Simulation summary

Q: What does r²SCAN+rVV10//rev-vdW-DF2 give for cyclo[CH2CH2CH2CHCH] adsorbed on Mo/N-terminated β-Mo2N(001) (remark: the same calculation in rev-vdW-DF2 missed its lab check)?
A: The adsorption energy (negative values indicate binding) is -1.90 eV and the E$_{form}$ using CH$_{4}$ gas and H$_{2}$ gas as references is 3.52 eV.

Q: What does binary-encounter-Bethe (BEB) theory on G0W0 levels//ωB97X-D3(BJ) give for gaseous GaMe2(nPr) (name: dimethyl(propyl)gallium) (remark: this method missed its lab check)?
A: The peak total electron-impact ionisation cross-section is 18.9 Å².